Computed values

According to PBEsol+D3, the (11-20) surface plane of InGa4Bi in P6/mmm (9.5 Å film) has a theoretical energy gap of 0.00 eV. At the hybrid DFT (HSE06) level, AuInTe2 in I-42m shows a theoretical energy gap of 1.84 eV.